Calculated properties

transition-state theory on rev-vdW-DF2//r2SCAN+rVV10 (no better than guessing on published processes) predicts that the initial uptake of MoCl5 after the inhibitor thiophene (100 Pa; a layer with a one-molecule gap in each cell wherever it stays) on clean W(110) vs. a-Si₃N₄ bearing 4.3 NH₂/nm² and 4.3 NH/nm² (precursor at 10 Pa) (remark: this method missed its lab check on sticking probabilities; first steps on ideal surfaces, not a film's selectivity; one patch of a glass that a learned potential made; the slab has a lower form; this approach missed its lab check on selectivity; uptake on Si3N4 may be too high; uptake on W(110) may be too high) has a log10 of the uptake selectivity for W(110) over Si₃N₄ (ratio of rates) at 250 °C of 0.0 and a log10 of the uptake selectivity for W(110) over Si₃N₄ (ratio of rates) at 400 °C of 0.5.